DFT results

Calculations on AlBr* + * → Al* + Br* on Mo(110), with * a surface site with rev-vdW-DF2 (remark: this method puts whole depositions too far uphill) yield a reaction energy (each species adsorbed separately) of -0.55 eV.
With RPBE//rev-vdW-DF2, we obtain for the reaction Ir(acac)(CO)2* → Ir(CH3C(O)CC(CH3)O)(CO)2* + H* on Ir(211) (acac: acetylacetonate) (remark: this method puts whole depositions too far uphill) a reaction energy (each species adsorbed separately) of -0.58 eV.
With ωB97M-V//r2SCAN+rVV10, we obtain for the reaction Si-H* + HfI4 → Si-I* + HfHI3 on silicon (100) surface, 2×1 dimer reconstruction, with one hydrogen atom on each dimer atom (1.18 nm² cell) (remark: not checked against measurements) a reaction energy (from the separated reactants to the adsorbed products) of -0.11 eV, a reaction energy (from the separated reactants to the separated products) of 0.89 eV and a desorption energy of the gaseous product of 0.99 eV.
Calculations on TaCl5* → TaCl4* + Cl* on the Al-terminated Al3Ta(110) surface with rev-vdW-DF2 (remark: this method puts whole depositions too far uphill; the program warned about an electronic state) yield a reaction energy (each species adsorbed separately) of -0.96 eV.